DFT results

We ran HSE06 on r2SCAN geometries on an O atom (bonded to 2 In and 1 Ga; 3.20 Å from the defect) at an O vacancy holding one H (charge +1; as H on metal; the missing O was bonded to 3 In; nearest metals In at 2.0 Å, In at 2.2 Å, In at 2.3 Å, Ga at 3.2 Å and Zn at 3.6 Å) in reduced-density amorphous InGaZnO<sub>4</sub> (ρ = 4.75 g cm⁻³) (remark: such values missed their lab check; a learned potential made the glass) and found that its quadrupole coupling C_Q of ¹⁷O is 4.80 MHz.